harmonic transition-state theory on RPBE//rev-vdW-DF2 predicts that the reaction Ru(dmbd)(CO)3* → Ru(CH3C(CH2)C(CH2)CH2)(CO)3* + H* on Al-terminated RuAl(100) precovered with 14.9 Al per nm² (1.61 nm² cell, dmbd: 2,3-dimethylbutadiene) (remark: the surface itself rearranges; an adsorbed state may be short-lived; the barrier may be far too high, as the path may not begin at the reactant's lowest pose; the layer is metastable; DFT didn't follow the whole path; may be too fast, as any rise to the separated fragments isn't counted; the reactant is unbound in this method, so this means little) has a log10 of the forward rate constant in s⁻¹ (200 °C) of -0.9, a log10 of the forward rate constant in s⁻¹ (300 °C) of 1.5 and a log10 of the forward rate constant in s⁻¹ (400 °C) of 3.2.
rev-vdW-DF2 on r²SCAN+rVV10 geometries predicts that one triplet O2 molecule in GeS₂ in the amorphous state (lowest-energy site in one cell, centered 3.28 Å from the nearest atom of the pristine glass, shortest contact O–Ge 3.02 Å) (remark: not checked against measurements; a learned potential made the glass; the search can miss sites where the gas takes an electron or reacts) has a solution energy (from the free gas, negative if bound) of -0.22 eV.
PBEsol on HSE06 geometries gives an O vacancy (charge +2; 0.6 Å into the amorphous SiO2 from the interface; nearest its centre are O at 1.6 Å, Si at 1.8 Å and O at 1.9 Å) in a stack of monoclinic HfO2(001) on amorphous SiO2 (remark: atoms' shifts narrowly missed their lab check; one small model of the interface; atoms move off their sites) an initial-state O 1s binding-energy shift caused by the defect (one atom 3.2 Å from the defect's centre) of 0.73 eV, an initial-state Si 2p binding-energy shift caused by the defect (mean over 2 atoms 3.3 Å from the defect's centre) of 0.65 eV, an initial-state Hf 4f binding-energy shift caused by the defect (one atom 3.4 Å from the defect's centre) of 1.07 eV and an initial-state Si 2p binding-energy shift caused by the defect (one atom 3.4 Å from the defect's centre) of 0.60 eV.
r²SCAN gives an O atom (bonded to 1 In, 1 Ga and 1 Zn; 2.23 Å from the defect) at an O vacancy with one H 4.0 Å away (charge -1; as H on metal; the missing O was bonded to 1 In, 1 Ga and 1 Zn; the metals nearest to the vacant site are Ga at 1.4 Å, In at 1.7 Å, Zn at 2.2 Å, Zn at 3.3 Å and In at 3.5 Å) in InGaZnO₄ in the amorphous state (remark: not checked against measurements; a learned potential made the glass; metals trap two of the electrons, and in HSE06 such forms are almost never as stable as charge +1; without the cell's charged background, about 0.2 eV higher per unit of positive charge; with the core hole its sign may differ) an initial-state O 1s binding-energy shift (relative to its element's mean in the defect-free film) of -0.65 eV and an initial-state O 1s binding-energy shift (relative to the same atom without the defect) of -0.20 eV.
RPBE on r²SCAN geometries predicts that interstitial Sb in TiSi₂ (titanium disilicide) (space group Cmcm) (remark: not checked against measurements; it pushes an atom of Si off its site) has a solution energy (against bulk Sb) of 5.94 eV.
HSE predicts that Be on Ga's site next to Mn on Ga's site in wurtzite GaN (space group P63mc) (charge -1, spin 2, about Cs symmetry, nucleus: Ga with 4 N at 1.92 to 1.96 Å, 3.23 Å from the atom with the most spin, mean of 2 alike) (remark: the isotropic part lacks core polarization) has a principal ⁶⁹Ga hyperfine value (smallest in size) of 7.90 MHz, a principal ⁶⁹Ga hyperfine value (middle in size) of 8.85 MHz and a principal ⁶⁹Ga hyperfine value (largest in size) of 10.4 MHz.
RPBE//rev-vdW-DF2 gives the reaction CHF2* → CF2* + H* on Rh(100) an activation barrier from the adsorbed reactant of 0.30 eV.
r²SCAN+rVV10 predicts that the reaction O-ZrCl3* + H2O → O-ZrCl2(OH)* + HCl (co-reactant's ligand exchange; following O-H* + ZrCl4 → O-ZrCl3* + HCl; the grafted Zr is bonded to one O and two OH of the surface) on hydroxylated α-Al₂O₃(0001) slab carrying 15.3 bridging OH groups per square nanometre (computational cell spanning 1.37 nm^2) has a change in the cell's outward dipole (after the step, with any gaseous product gone, from the surface before the step) of 0.34 e Å.
HSE06 + transition-state theory with r²SCAN prefactors gives interstitial H in non-crystalline In-W oxide of metal ratio In:W = 5:1 (sample #4, 165 atoms) (remark: a learned potential made the glass; the activation energy is too high, to judge by measurements on In-Ga-Zn oxides) a log10 of the defect's diffusivity in cm²/s (at 100 °C, Fermi level at the conduction band minimum, with trapping at charge -1) of -19.1, a log10 of the defect's diffusivity in cm²/s (at 200 °C, Fermi level at the conduction band minimum, with trapping at charge -1) of -15.4, a log10 of the defect's diffusivity in cm²/s (at 300 °C, Fermi level at the conduction band minimum, with trapping at charge -1) of -13.0 and a log10 of the defect's diffusivity in cm²/s (at 400 °C, Fermi level at the conduction band minimum, with trapping at charge -1) of -11.3.
optB86b-vdW on r²SCAN geometries predicts that Zn in solid solution in RhSi (rhodium silicide) (space group Pnma) (rich limits from the elemental reference phases or the onset of spontaneous vacancy formation, neglecting secondary compound phases) (remark: the same calculation in r2SCAN missed its lab check) has an equilibrium activation energy of diffusion by Si vacancies, from its most stable site (Rh-rich) of 2.11 eV and an equilibrium activation energy of diffusion by Si vacancies, from its most stable site (Si-rich) of 4.68 eV.
HSE06 (partly with r²SCAN force constants) + T-matrix and Boltzmann transport predicts that a B-for-In substitution in bixbyite indium oxide (space group Ia3̄) (In site (C2), charge +3, total moment 1 μB, B relaxed off-centre, without free-carrier scattering) (remark: the same calculation in r2SCAN missed its lab check on dopants that give free carriers; the defect's scattering is probably a little low; leaves out scattering by the defect's spin or reorientation) has a threshold defect concentration (lowering the lattice thermal conductivity at 300 K by 10%) of 2.3e+19 cm⁻³ and a threshold defect concentration (lowering the lattice thermal conductivity at 300 K by 50%) of 4.4e+20 cm⁻³.
PBEsol on HSE06 geometries gives a Zr–Ti defect pair (Zr_Al–Ti_Al) in w-aluminum nitride (charge +1, spin 1/2, about Cs symmetry, nucleus: N with 3 Al at 1.88 to 1.93 Å, 1 Ti at 2.05 Å and 1 Zr at 2.87 Å, 2.05 Å from the atom with the most spin) an isotropic ¹⁴N hyperfine coupling a of -2.65 MHz, an axial ¹⁴N hyperfine coupling b (A∥ = a + 2b) of 1.77 MHz, a quadrupole coupling eQVzz/h of ¹⁴N of -0.51 MHz and a net spin on the atom (in its Voronoi cell) of 0.044 electrons.
GGA-PBEsol predicts that the band of the antisymmetric N-C stretch of CH3 bonded to N (mixed with the rock of CH3 bonded to N; the 2nd highest in wavenumber of 3 such; one mode per cell) at the reacting site after the step HfCp(NMe2)3 → Hf(C5H5)(NMe2)2* + NMe2* on adsorbate-free Si(100) with tilted dimers in a p(2×2) arrangement (slab model with a cell area of 1.2 nm²) (remark: not checked against measurements; the product may have lower forms; rough, from few k-points) has an infrared intensity (per cell, summed over both in-plane directions) of 7.8 km/mol.
r²SCAN with semicore states gives an In atom (bonded to 6 O at 2.17 to 2.32 Å) in a-In–Ga–Zn–O with cation ratio In:Ga:Zn = 1:3:2 (sample 6, generated by quenching, no defect introduced) (remark: such values missed their lab check, which had only other elements; a learned potential made the glass) a quadrupole coupling C_Q of ¹¹⁵In of -99 MHz.
DD-RSH-CAM predicts that a Co-for-La substitution in hexagonal lanthanum oxide has a distance from the Co atom to its nearest neighbour, O (charge +3) of 1.81 Å, a displacement of the Co atom from the lattice site (charge +3) of 0.55 Å, a distance from the Co atom to its nearest neighbour, O (charge 0) of 1.80 Å, a displacement of the Co atom from the lattice site (charge 0) of 0.75 Å, a distance from the Co atom to its nearest neighbour, O (charge -1) of 2.02 Å and a displacement of the Co atom from the lattice site (charge -1) of 0.77 Å.
r²SCAN on HSE06 geometries predicts that Al on Hf's site next to F on O's site in HfZrO4 (space group Pc) (polar orthorhombic phase, Hf and Zr in alternate (001) planes, charge -1, spin 1/2, on the O site with 2 Hf and 1 Zr at a mean 2.11 Å, about C1 symmetry, nucleus: O with 2 Zr at 2.13 to 2.18 Å and 2 Hf at 2.13 to 2.29 Å, 2.18 Å from the atom with the most spin) has a quadrupole coupling eQVzz/h of ¹⁷O of 1.01 MHz and a net spin on the atom (in its Voronoi cell) of 0.068 electrons.